crystal	system	functional	remark	result
Ru(0001)-p(2×2)-O (θ = 1/4, hcp sites)	Cl atom (bonded to W, and to Ru of the surface; one of 2 alike) of intact adsorbed WCl5, at a coverage of 0.99/nm²	PBEsol ΔSCF on r²SCAN+rVV10 geometries	its lab check passed, but had no case like this	core-level Cl 2p3/2 binding energy (from the Fermi level, calibrated to one measured line) 198.66 eV
bare Al(111)	Cl atom (in BCl2; bonded to B, and to Al of the surface) of the adsorbed product of the step BCl3 → BCl2* + Cl*, coverage 0.91 per nm²	RPBE ΔSCF on r²SCAN+rVV10 geometries	its lab check passed, but had no case like this; the product may have lower forms	core-level Cl 2p3/2 binding energy (from the Fermi level, calibrated to one measured line) 199.45 eV
bare a-Al2O3	Cl atom (bonded to Al of the surface) of reacted SiH2Cl2 (split into ClH2Si (on O) and Cl (on Al)), at a coverage of 0.90/nm²	HSE06 ΔSCF on r²SCAN+rVV10 geometries	its lab check passed, but had no case like this; one small patch, and a learned potential made the glass; other products may be lower	core-level Cl 2p3/2 binding energy (from the vacuum level of the adsorbate-free surface, calibrated to one measured line) 204.33 eV
hydroxylated (-111) surface of monoclinic HfO2 with 2.3 terminal and 2.3 bridging OH groups per nm²	Cl atom (bonded to Nb, and to Hf of the surface; Cl-Nb 2.58 Å, Cl-surface Hf 2.81 Å) of intact adsorbed NbCl5, at a coverage of 0.76/nm²	r²SCAN ΔSCF on r²SCAN+rVV10 geometries	its lab check passed, but had no case like this; a bond of the surface opens	core-level Cl 2p3/2 binding energy (from the vacuum level of the adsorbate-free surface, calibrated to one measured line) 203.68 eV
TiN(111)/orthorhombic Hf0.5Zr0.5O2/TiN(111) stack with 5.6 additional O atoms per nm²	added Cl atom (bonded to 6 Ti at 2.33 to 2.49 Å; 0.9 Å into the electrode from the electrode's outer plane that the polarization points towards) at Cl on N's site (0.9 Å into the electrode from the electrode's outer plane that the polarization points towards) in a stack	LAK ΔSCF on r²SCAN geometries	atoms' shifts narrowly missed their lab check; one small model of the interface; the oxide has a head-to-head domain wall	core-level Cl 2p3/2 binding energy (from the Fermi level, calibrated to one measured line) 201.81 eV
Ge(100)(2×1) with 0.5 ML OH and 0.5 ML H paired on each dimer, with OH confined to one side of the row	Cl atom (in AlCl2; bonded to Al; one of 2 alike) of the adsorbed product of the step O-H* + AlCl3 → O-AlCl2* + HCl, at a coverage of 0.78/nm²	HSE06 ΔSCF on r²SCAN+rVV10 geometries	its lab check passed, but had no case like this; the product may have lower forms	core-level Cl 2p3/2 binding energy (from the vacuum level of the adsorbate-free surface, calibrated to one measured line) 203.66 eV
clean diamond C(100)(2×1), symmetric-dimer reconstruction	Cl atom (in Cl3Si; bonded to Si; one of 3 alike) of reacted SiCl4 (split into Cl3Si (on C) and Cl (on C)), at a coverage of 0.99/nm²	HSE06 ΔSCF on r²SCAN+rVV10 geometries	its lab check passed, but had no case like this; other products may be lower	core-level Cl 2p3/2 binding energy (from the vacuum level of the adsorbate-free surface, calibrated to one measured line) 205.23 eV
Cl-terminated Si0.5Ge0.5(100)-(2×1) (one Cl per dimer atom)	surface Cl atom (bonded to Al of the adsorbate; 0.5 Å below the adsorbate-free surface's top heavy atom) beside reacted AlMe3 (split into C2H6AlCl (with Cl from the slab, on Cl) and CH3 (on Si)), at a coverage of 0.82/nm²	r²SCAN ΔSCF on r²SCAN+rVV10 geometries	its lab check passed, but had no case like this; one random arrangement of the alloy; other products may be lower	core-level Cl 2p3/2 binding energy (from the vacuum level of the adsorbate-free surface, calibrated to one measured line) 203.94 eV
β-Si3N4 (10-10) surface without adsorbates	Cl atom (bonded to B) of intact adsorbed BCl3, at a coverage of 0.76/nm²	PBEsol ΔSCF on r²SCAN+rVV10 geometries	its lab check passed, but had no case like this; at best metastable, as a reacted form is lower; a bond of the surface opens	core-level Cl 2p3/2 binding energy (from the vacuum level of the adsorbate-free surface, calibrated to one measured line) 206.34 eV
bare Cu2O (111) substrate	Cl atom (bonded to 2 Cu of the surface; one of 2 alike) of reacted Si2Cl6 (split into Cl4Si2 (on Cu and O) and 2 × Cl (on Cu)), at a coverage of 0.81/nm²	r²SCAN ΔSCF on r²SCAN+rVV10 geometries	its lab check passed, but had no case like this; another termination may be more stable; the surface is metastable, as it has a lower form; other products may be lower	core-level Cl 2p3/2 binding energy (from the vacuum level of the adsorbate-free surface, calibrated to one measured line) 203.04 eV
bare Cu(100) surface	Cl atom (bonded to Mo, and to 2 Cu of the surface) of intact adsorbed MoO2Cl2, at a coverage of 0.99/nm²	r²SCAN ΔSCF on r²SCAN+rVV10 geometries	its lab check passed, but had no case like this; at best metastable, as a reacted form is lower	core-level Cl 2p3/2 binding energy (from the Fermi level, calibrated to one measured line) 198.41 eV
fluorinated wurtzite ZnO(10-10), with 11.9 F per nm²	Cl atom (bonded to Hf; Cl-Hf 2.41 Å) of intact adsorbed HfCl4, coverage 0.75 per nm²	r²SCAN ΔSCF on r²SCAN+rVV10 geometries	its lab check passed, but had no case like this; the surface is metastable, as it has a lower form; at best metastable, as a reacted form is lower; a bond of the surface opens	core-level Cl 2p3/2 binding energy (from the vacuum level of the adsorbate-free surface, calibrated to one measured line) 205.63 eV